First-principles data

## isolated AlN(10-10) slab of 6 cation planes built from the P6_3mc wurtzite phase, -2% equibiaxial strain, adsorbate-free
r2SCAN+rVV10 results
remark: not checked against measurements
mean cation Bader charge in cation layer 1 (counted from the surface, mean of both faces): 2.38 e
mean cation Bader charge in cation layer 2 (counted from the surface, mean of both faces): 2.42 e
mean cation Bader charge in cation layer 3 (counted from the surface, mean of both faces): 2.42 e

## clean Cu(111), reaction HfCp2Cl2 → C10H9Cl2Hf* + H* (by C-H scission; HfCp2Cl2 = dichlorobis(cyclopentadienyl)hafnium), 0.88 nm² surface unit cell
rev-vdW-DF2//r2SCAN+rVV10 results
remark: r2SCAN+rVV10 missed its lab check on barriers
activation barrier (from the adsorbed state): 1.40 eV
transition-state energy (relative to the separated reactants): 0.65 eV

## BiPdTe (space group P213), r2SCAN structure
HSE06 + Boltzmann transport with a constant mean free path results
remark: the same calculation in r2SCAN missed its lab check; without dispersion, so weakly bound layers or chains may lie too far apart; the mean Hall coefficient's sign depends on the scattering that is assumed
ordinary weak-field Hall coefficient at 295 K (negative if electron-like): 2.22 ×10⁻¹⁰ m³/C

## a free-standing (210) film of 4 cation layers cut from brookite (Pbca) TiO2, indexed on a 9.2 × 5.4 × 5.1 Å cell, bare
r2SCAN+rVV10 results
remark: this method missed its lab check
change from the bulk in the spacing between cation layers 1 and 2 (counted from the surface, mean of both faces): -0.4 %
change from the bulk in the spacing between cation layers 2 and 3 (counted from the surface, mean of both faces): -0.8 %

## ferroelectric LiTaO3 (space group R3c), Ga on Li's site
r2SCAN results
Bader charge of the Ga atom (defect charge +2): 2.01 e
Bader charge of the Ga atom (defect charge 0): 0.85 e

## gas-phase dissociative ionization e⁻ + HfMe(NMe2) → Hf(NMe2) + CH3⁺ + 2 e⁻
PBE0-D3(BJ)//ωB97X-D3(BJ) results
remark: not checked against measurements; the spin-orbit correction may lower a closed shell slightly too much
thermochemical threshold energy at 0 K: 12.96 eV

## 2×1-reconstructed Si(001), otherwise H-terminated, reaction Si3H8(g) → Si2H5* + SiH3* (dissociative adsorption) at neighbouring atoms of two dimers in one row (bare Si and bare Si), surface cell area 2.36 nm²
HSE06-D3(BJ)//r2SCAN+rVV10 results
remark: not checked against measurements
adsorption energy before reaction (negative if bound): -0.77 eV
reaction energy (from the separated reactants to the product): -3.12 eV

## hydroxylated monoclinic HfO2(-111) slab carrying 2.3 bridging and 2.3 terminal OH groups per square nanometer, band of the C-F stretch of CF bonded to C and two F (mixed with the skeletal bend at C bonded to C and three F; one mode per cell) at the reacting site after the step OH* + CF3COOH → O2CCF3* + H2O, 1.3 nm² supercell
r2SCAN+rVV10 results
remark: such values missed their lab check in r2SCAN+rVV10; the product may have lower forms
harmonic wavenumber: 1199 cm-1
harmonic wavenumber with D in place of H: 1199 cm-1

## reaction GeH2(CF3)(g) + e⁻ → GeH(CF3)⁻(g) + H(g)
ωB97M-V//ωB97X-D3(BJ) results
remark: not checked against measurements
thermochemical threshold energy at 0 K: 0.56 eV

## interstitial Ru in organosilicate glass (SiCOH) with a CH3/Si ratio of 2/3, net charge -1, Fermi energy at midgap, cell average over ground-state sites
HSE06 on r2SCAN geometries results
remark: not checked against measurements; the glass is a bond-switching model
solution energy (against a free Ru atom): 0.60 eV

## amorphous InGaZnO4 (cooled at 270 K/ps), In atom (bonded to 5 O; 3.05 Å from the defect) at interstitial H (charge +1; as a hydroxyl; nearest metals Zn at 2.4 Å, Zn at 2.5 Å, Ga at 2.6 Å, In at 2.8 Å and Zn at 2.8 Å)
r2SCAN results
remark: not checked against measurements; a learned potential made the glass; includes a lasting rearrangement of the glass; without the cell's charged background, about 0.2 eV higher per unit of positive charge; with the core hole its sign may differ
initial-state In 1s binding-energy shift (relative to its element's mean in the defect-free film): 0.40 eV
initial-state In 1s binding-energy shift (relative to the same atom without the defect): 0.11 eV

## gaseous As4, name: tetraarsenic
ωB97X-D3(BJ) results
zero-point energy: 0.109 eV

## gas-phase dissociative electron attachment e⁻ + SiMe3Br → SiMe2Br + CH3⁻
ωB97M-V//ωB97X-D3(BJ) results
remark: not checked against measurements
thermochemical threshold energy at 0 K: 3.95 eV

## aluminum (Al) (space group Fm-3m), cleavage fracture on (211) planes, cleaved between atomic layers spaced 0.81 Å apart
r2SCAN results
traction (at a rigid opening of 0.15 Å): 7.75 GPa
traction (at a rigid opening of 0.3 Å): 12.0 GPa
traction (at a rigid opening of 0.45 Å): 13.9 GPa
traction (at a rigid opening of 0.54 Å): 14.2 GPa
traction (at a rigid opening of 0.6 Å): 14.1 GPa
traction (at a rigid opening of 0.8 Å): 12.8 GPa

## non-crystalline In–Ga–Zn oxide with [In]:[Ga]:[Zn] = 2:3:1, In atom (bonded to 5 O at 2.04 to 2.25 Å), sample 2, generated by quenching, no defect introduced
HSE06 on r2SCAN geometries results
remark: such values missed their lab check, which had only other elements; a learned potential made the glass
quadrupole coupling C_Q of ¹¹⁵In: 164 MHz

## Fe + Hg system (two neutral atoms in free space), lowest-energy state found, zero impact parameter, as a function of c.m. collision energy
scalar-relativistic r2SCAN results
remark: not checked against measurements
distance of closest approach (at 1000 eV): 0.655 Å
distance of closest approach (at 3000 eV): 0.4768 Å

## wurtzite GaN doped with 8.33% Gd on the cation sites, 0 GPa, Ga44Gd4N48 quasirandom supercell, single configuration
r2SCAN results
remark: not checked against measurements
lattice constant a: 3.242 Å
lattice constant c: 5.232 Å

## the aqueous oxidation of the Ge-Si bond of GeH2(SiH3)-SiH3 (a cluster model of SiGe) by HOCl, 3 further explicit waters, etchant at 1 mol/L, one-step oxidation
ωB97M-V/C-PCM//B3LYP-D4 results
remark: this method missed its lab check; the change with temperature is unreliable; ωB97M-V's barriers for Ge and SiGe are far above those from measured etch rates
log10 of the Eyring rate per bond in s⁻¹ (80 °C, 1 mol/L of etchant): -6.2

## tetragonal Sr:HfO2 (space group P42/nmc) with 6.25% Sr on the cation sublattice, 3.12% compensating vacancies on the O sublattice and sequential dopant filling of adjacent cation layers perpendicular to the polar phase's c axis, σ = 0, Hf30Sr2O62 supercell
LDA results
remark: not checked against measurements; the tetragonal cell is distorted, and is tetragonal only on average
shortest edge of the pseudocubic cell: 5.050 Å
middle edge of the pseudocubic cell: 5.062 Å
longest edge of the pseudocubic cell: 5.091 Å

## C (space group Fd-3m), Mo on C's site, charge +1, 1 unpaired electron
HSE06 results
remark: rough, as its electronic state depends on the k-points
distance from Mo to C (the 4 nearest C): 1.84 Å
stretching force constant between Mo and C (the 4 nearest C): 32.8 eV/Å²

## the gas-phase reaction Sc(tBu)3 → ScH(tBu)2 + Me2C=CH2
CCSD(T)//PBE0-D3(BJ) results
remark: not checked against measurements
reaction enthalpy at 298 K: 93.0 kJ/mol

## unimolecular decomposition SiF2(SH)⁻ → SH + SiF2⁻ in vacuum
ωB97M-V//ωB97X-D3(BJ) results
remark: not checked against measurements
dissociation energy at 0 K: 3.84 eV

## gas-phase dissociative ionization e⁻ + InMe → In + CH3⁺ + 2 e⁻
r2SCAN-D4//ωB97X-D3(BJ) results
remark: not checked against measurements
thermochemical threshold energy at 0 K: 12.17 eV

## rhombohedral indium monoselenide, Mo in an interstitial position
r2SCAN+rVV10 results
remark: the spin is unsure; a lower state may be missing
unpaired electrons (charge +3): 3
unpaired electrons (charge +2): 4
unpaired electrons (charge +1): 5

## non-crystalline In–Ga–Zn oxide with [In]:[Ga]:[Zn] = 1:3:6, O atom (of a hydroxyl; neighbours Zn at 2.04 Å (which has 5 O), Zn at 2.05 Å (4 O), Ga at 2.11 Å (5 O); H at 0.974 Å; 0.97 Å from the defect) at interstitial H (charge -1; as a hydroxyl; nearest metals Zn at 2.5 Å, Zn at 2.6 Å, Zn at 2.7 Å, Ga at 2.8 Å and Ga at 2.8 Å)
HSE06 ΔSCF on r2SCAN geometries results
remark: a learned potential made the glass; metals trap two of the electrons, and in HSE06 such forms are almost never as stable as charge +1; without the cell's charged background, about 0.2 eV higher per unit of positive charge
core-level O 1s binding-energy shift (relative to its element's mean in the defect-free film): 1.48 eV

## interstitial H in amorphous In-Ga oxide (In:Ga = 1:1), Fermi level at the conduction band minimum, against ½H2
HSE06 results
remark: a learned potential made the glass; not checked against measurements
standard deviation over samples of the formation energy at the most stable site (charge +1): 0.10 eV
standard deviation over samples of the formation energy at the most stable site (charge -1, counting only the hydride at -1): 0.17 eV

## an extra Ti atom in amorphous Ta50Si20N30, relaxed from the largest voids, mean over sites
r2SCAN results
remark: this method missed its lab check; a learned potential made the glass; other atoms move most in some hops; single hops understate the barrier to diffusion
barrier of the easiest single hop: 2.03 eV
solution energy at the easiest hop's saddle (against bulk Ti): 0.90 eV

## Hf0.5Zr0.5O2/SiO2 on Si(001), Si atom (bonded to 4 O at 1.61 to 1.64 Å; 2.9 Å into the amorphous SiO2 from the Si/SiO2 interface at the channel's upper face) in a stack
PBEsol ΔSCF on HSE06 geometries results
remark: atoms' shifts narrowly missed their lab check; one small model of the interface; the frozen core made Si's shifts 12% too large in test molecules; includes this model's interface dipole
core-level Si 2p binding-energy shift (relative to the mean line inside the Si): 3.66 eV
initial-state part of the Si 2p shift (relative to the mean line inside the Si): 1.70 eV
final-state (screening) part of the Si 2p shift (relative to the mean line inside the Si): 1.96 eV

## a parallel bilayer of WSe2 in AbA BcB stacking, at -1% biaxial strain, sites lettered from the bottom, anions in capitals
r2SCAN+rVV10 results
remark: not checked against measurements
interlayer spacing between the facing atomic planes: 3.305 Å
electrostatic potential step (vacuum above minus below): -43.7 mV
interlayer shear mode of rigid layers: 13.5 cm-1
interlayer breathing mode of rigid layers: 24.2 cm-1
splitting of the top two valence bands at K: 49 meV
mean electrostatic potential at the upper layer's atoms minus the lower's: -41.9 mV

## B1 magnesia, B-for-Mg substitution adjacent to a B-for-Mg substitution, charge 0, C2 symmetry, local vibrational mode: the highest of 6, shared by the defect's B and B
RPBE at r2SCAN's lattice results
remark: its lab check passed, but had no case like this; the structure may be metastable in r2SCAN
harmonic wavenumber: 1323 cm-1

## substitutional S on the Al site at the Σ3 (111)[1-10] symmetric tilt grain boundary of CsCl-type IrAl, one segregated atom for every 0.62 nm² of boundary
RPBE results
remark: not checked against measurements
segregation energy from a substitutional site in bulk IrAl (negative if bound) (most stable site): -1.75 eV

## Ne + Bi system (two neutral atoms in free space), pair energy minus the sum of the isolated-atom energies, lowest state found
scalar-relativistic r2SCAN results
remark: not checked against measurements
interaction energy (0.25 Å apart): 7995.4 eV
interaction energy (0.3 Å apart): 5153.2 eV
interaction energy (0.35 Å apart): 3488.8 eV
interaction energy (0.4 Å apart): 2453.1 eV
interaction energy (0.45 Å apart): 1766.3 eV
interaction energy (0.5 Å apart): 1292.2 eV